Formula & Space group & Case & Functional & Remark & Result \\
\hline
NbW & I4$_1$/amd & -3% isotropic strain within the (110) plane & LDA & doubtful: it includes the strain energy of another functional's geometry & energy relative to the unstrained structure -3.872 meV per atom \\
Ti4C3N & Pm-3m & -1.5% uniaxial strain along [001] & GFN1-xTB (tight binding) & - & energy relative to the unstrained structure 2.400 meV per atom; uniaxial stress σ (positive in tension) -5.636 GPa \\
Sn$_3$SSe$_5$ & R3 & +1.5% biaxial strain parallel to (0001), zero out-of-plane strain & PBE+D3 & - & energy relative to the unstrained structure 4.616 meV per atom; average in-plane stress (σ$_{xx}$ + σ$_{yy}$)/2 (tensile > 0) 1.748 GPa \\
NiFe & R-3m & -0.5% uniaxial strain along [0001] & EAM (force field) & - & energy relative to the unstrained structure 0.233 meV per atom; uniaxial stress σ (positive in tension) -1.337 GPa \\
InGaZnO$_4$ & R3m & ε_[0001] = -1.2%, uniaxial & PET-OMAD-S+D3(BJ) (machine-learned potential) & - & energy relative to the unstrained structure 0.928 meV per atom; uniaxial stress σ (positive in tension) -2.151 GPa \\
MgZn$_3$O$_4$ & P3m1 & +1.2% isotropic strain within the (0001) plane & PBE & - & energy relative to the unstrained structure 2.251 meV per atom; average in-plane stress (σ$_{xx}$ + σ$_{yy}$)/2 (tensile > 0) 2.377 GPa \\
Li$_2$ZrWO$_6$ & R3 & -3% isotropic strain within the (0001) plane & SevenNet-0+D3(BJ) (machine-learned potential) & - & energy relative to the unstrained structure 12.29 meV per atom; average in-plane stress (σ$_{xx}$ + σ$_{yy}$)/2 (tensile > 0) -6.140 GPa \\
GeSi$_2$ & C2/m & -4.5% biaxial strain parallel to (001), zero out-of-plane strain & PBEsol & doubtful & energy relative to the unstrained structure 65.34 meV per atom \\
RhNiAl$_2$ & P4/mmm & -3.6% isotropic strain within the (001) plane & PET-OMat-S (machine-learned potential) & - & energy relative to the unstrained structure 16.45 meV per atom; average in-plane stress (σ$_{xx}$ + σ$_{yy}$)/2 (tensile > 0) -5.860 GPa \\
Sr2OI2 & Ibam & +0.5% biaxial strain in the (100) plane & MACE-MPA-0 (machine-learned potential) & - & energy relative to the unstrained structure 0.187 meV per atom; average in-plane stress (σ$_{xx}$ + σ$_{yy}$)/2 (tensile > 0) 0.182 GPa \\
Hf$_3$Zr$_2$TiN$_6$ & C2/m & +3.6% [001] uniaxial strain, lateral dimensions fixed & PET-OMAD-S (machine-learned potential) & - & energy relative to the unstrained structure 18.29 meV per atom; uniaxial stress σ (positive in tension) 13.87 GPa \\
anatase (TiO$_2$) & - & +3% isotropic strain within the (001) plane & PBEsol & - & energy relative to the unstrained structure 18.24 meV per atom; average in-plane stress (σ$_{xx}$ + σ$_{yy}$)/2 (tensile > 0) 8.768 GPa \\
stannite Cu$_2$ZnSnSe$_4$ & - & +1.6% biaxial strain parallel to (001), zero out-of-plane strain & PET-MAD-S 1.6 (machine-learned potential) & - & energy relative to the unstrained structure 4.639 meV per atom; average in-plane stress (σ$_{xx}$ + σ$_{yy}$)/2 (tensile > 0) 1.938 GPa \\
monoclinic Cr$_3$Se$_4$ & - & ε_[010] = +1%, uniaxial & MACE-MPA-0 (machine-learned potential) & - & energy relative to the unstrained structure 0.555 meV per atom; uniaxial stress σ (positive in tension) 0.874 GPa \\
Co$_3$Ni$_2$Si$_{10}$ & C2/m & +1.2% isotropic strain within the (001) plane & GFN1-xTB (tight binding) & - & energy relative to the unstrained structure 1.792 meV per atom; average in-plane stress (σ$_{xx}$ + σ$_{yy}$)/2 (tensile > 0) 1.630 GPa \\
HfCoGe$_2$Si$_2$ & R3m & -1% isotropic strain within the (11-20) plane & PET-MAD-S 1.6 (machine-learned potential) & - & energy relative to the unstrained structure 2.748 meV per atom; average in-plane stress (σ$_{xx}$ + σ$_{yy}$)/2 (tensile > 0) -2.665 GPa \\